diamond cubic silicon, lithium–gold complex (Li(i)–Au(Si)), charge -1, spin 1/2, about C1 symmetry, nucleus: Au with 4 Si at 2.35 to 2.44 Å and 1 Li at 2.44 Å, part of the defect, 2.44 Å from the atom with the most spin; PBEsol on HSE06 geometries (remark: transition-metal guests' couplings missed their lab check; the orbital term is left out, and may be large); isotropic ¹⁹⁷Au hyperfine coupling a -3.95 MHz; axial ¹⁹⁷Au hyperfine coupling b (A∥ = a + 2b) 14.3 MHz